Calculated properties

Calculations on rhombohedral Cr₂ScCuSe₆ (space group R3) with DFT-PBEsol yield an energy of formation of -0.68 eV/atom. With DFT-PBE, we obtain for tetragonal BiNaF₂Br₂ (space group P4mm) an energy of formation of -1.75 eV/atom. Calculations on hexagonal GaInTe₂ (space group P6̄m2) with DFT (LDA) yield an energy of formation of -0.28 eV/atom. With DFT-PBE, we obtain for orthorhombic AlCu₂B₂ (space group Cmmm) an energy of formation of 0.18 eV/atom. Calculations on Fe2CO (space group R-3m) with DFT (LDA) yield an energy of formation of -0.43 eV/atom. With rSCAN, we obtain for trigonal Ta₂Hf₃ (space group P3m1) (remark: doubtful: it includes the strain energy of another functional's geometry) an energy of formation of 0.23 eV/atom. Calculations on trigonal Pd₃Co₇ (space group P3m1) with PET-OMat-S (machine-learned potential) yield an energy of formation of 0.07 eV/atom. Calculations on orthorhombic Co₆Ru (space group Cmcm) with vdW-DF-cx (remark: doubtful: it includes the strain energy of another functional's geometry) yield an energy of formation of 0.35 eV/atom. Calculations on YSc4GaN6 (space group C2) with DFT-PBE yield an energy of formation of -1.47 eV/atom. With AM05, we obtain for orthorhombic Zr₂LaKO₆ (space group Amm2) an energy of formation of -3.26 eV/atom. Calculations on CaZnO2 (space group Cm) with MACE-MPA-0 (machine-learned potential) yield an energy of formation of -2.23 eV/atom. With optB86b-vdW, we obtain for trigonal Mo₂Nb₂S₃Se₅ (space group P3m1) (remark: doubtful: it includes the strain energy of another functional's geometry) an energy of formation of -0.87 eV/atom.